Computed values

Q: What does PBEsol ΔSCF on r2SCAN+rVV10 geometries give for a surface Cu atom (bonded to H and 9 Cu, and to B of the adsorbate; 0.1 Å above the adsorbate-free surface's top heavy atom) beside the adsorbed product of the step B2H6 → H* + B2H5* (B2H6 dissociates at its B-H bond) on Cu(111) (clean surface) (adsorbed at a surface density of 1.14 × 10¹⁴ per cm²) (remark: its lab check passed, but had no case like this; the product may have lower forms)?
A: The binding energy of the Cu 2p3/2 photoemission line (zero at the Fermi level, calibrated using one measured line) is 932.89 eV and the E_B(Cu 2p3/2) − E_B(substrate Cu 2p3/2) is 0.08 eV.